Calculations on Pt₃Mg₄H₄ (I4/mmm) (spin-orbit: if heavy) with Eliashberg theory (on r2SCAN's linear response, with PBEsol's spin-orbit correction) yield a coherence length ξ of the defect-free superconductor from r2SCAN, with any correction for spin-orbit interaction of 2966 nm and a r2SCAN λ⟨ω²⟩ with spin-orbit correction where applied of 1205 meV².
With Eliashberg theory (on r2SCAN's linear response, with PBEsol's spin-orbit correction), we obtain for TiTa3B8 (P6/mmm) (spin-orbit: if heavy) a coherence length ξ of the defect-free superconductor from r2SCAN, with any correction for spin-orbit interaction of 376 nm, a relative width of the superconducting gap distribution on the Fermi surface in r2SCAN, with any spin-orbit coupling correction of 51 % and a r2SCAN λ⟨ω²⟩ with spin-orbit correction where applied of 1223 meV².
Calculations on Pt₃Te₄ (P3̄m1) (spin-orbit: if heavy) with Eliashberg theory (on r2SCAN's linear response, with PBEsol's spin-orbit correction) yield a coherence length ξ of the defect-free superconductor from r2SCAN, with any correction for spin-orbit interaction of 153 nm, a relative width of the superconducting gap distribution on the Fermi surface in r2SCAN, with any spin-orbit coupling correction of 43 % and a r2SCAN λ⟨ω²⟩ with spin-orbit correction where applied of 78 meV².
With Eliashberg theory (on r2SCAN's linear response, with PBEsol's spin-orbit correction), we obtain for NbTaB₄ (P6/mmm) (spin-orbit: if heavy) a coherence length ξ of the defect-free superconductor from r2SCAN, with any correction for spin-orbit interaction of 52 nm, a relative width of the superconducting gap distribution on the Fermi surface in r2SCAN, with any spin-orbit coupling correction of 41 % and a r2SCAN λ⟨ω²⟩ with spin-orbit correction where applied of 1527 meV².
Calculations on InTe-II (spin-orbit: if heavy) with Eliashberg theory (on r2SCAN's linear response, with PBEsol's spin-orbit correction) yield a coherence length ξ of the defect-free superconductor from r2SCAN, with any correction for spin-orbit interaction of 218 nm, a relative width of the superconducting gap distribution on the Fermi surface in r2SCAN, with any spin-orbit coupling correction of 26 % and a r2SCAN λ⟨ω²⟩ with spin-orbit correction where applied of 72 meV².
With Eliashberg theory (on r2SCAN's linear response, with PBEsol's spin-orbit correction), we obtain for Ta9W (P4/mmm) (spin-orbit: if heavy) a coherence length ξ of the defect-free superconductor from r2SCAN, with any correction for spin-orbit interaction of 59 nm, a relative width of the superconducting gap distribution on the Fermi surface in r2SCAN, with any spin-orbit coupling correction of 32 % and a r2SCAN λ⟨ω²⟩ with spin-orbit correction where applied of 178 meV².
Calculations on WTaGe (Ima2) (spin-orbit: if heavy) with Eliashberg theory (on r2SCAN's linear response, with PBEsol's spin-orbit correction) yield a coherence length ξ of the defect-free superconductor from r2SCAN, with any correction for spin-orbit interaction of 79 nm, a relative width of the superconducting gap distribution on the Fermi surface in r2SCAN, with any spin-orbit coupling correction of 31 % and a r2SCAN λ⟨ω²⟩ with spin-orbit correction where applied of 155 meV².
With Eliashberg theory (on r2SCAN's linear response, with PBEsol's spin-orbit correction), we obtain for Sn₃AsTe₂ (P3̄m1) (spin-orbit: if heavy) a coherence length ξ of the defect-free superconductor from r2SCAN, with any correction for spin-orbit interaction of 128 nm, a relative width of the superconducting gap distribution on the Fermi surface in r2SCAN, with any spin-orbit coupling correction of 33 % and a r2SCAN λ⟨ω²⟩ with spin-orbit correction where applied of 83 meV².
Calculations on VReB2 (I41md) (spin-orbit: if heavy) with Eliashberg theory (on r2SCAN's linear response, with PBEsol's spin-orbit correction) yield a coherence length ξ of the defect-free superconductor from r2SCAN, with any correction for spin-orbit interaction of 442 nm, a relative width of the superconducting gap distribution on the Fermi surface in r2SCAN, with any spin-orbit coupling correction of 73 % and a r2SCAN λ⟨ω²⟩ with spin-orbit correction where applied of 687 meV².
Calculations on AgTe₂ (Pa3̄) (spin-orbit: if heavy) with Eliashberg theory (on r2SCAN's linear response, with PBEsol's spin-orbit correction) yield a coherence length ξ of the defect-free superconductor from r2SCAN, with any correction for spin-orbit interaction of 104 nm, a relative width of the superconducting gap distribution on the Fermi surface in r2SCAN, with any spin-orbit coupling correction of 22 % and a r2SCAN λ⟨ω²⟩ with spin-orbit correction where applied of 62 meV².
Calculations on Hf3S (Cmcm) with Eliashberg theory (on r2SCAN's linear response, with PBEsol's spin-orbit correction) yield a coherence length ξ of the defect-free superconductor from r2SCAN, with any correction for spin-orbit interaction of 129 nm, a r2SCAN λ⟨ω²⟩ with spin-orbit correction where applied of 145 meV² and a logarithmic moment ω_log of the Eliashberg spectral function at the r2SCAN level, after any spin-orbit correction of 10.3 meV.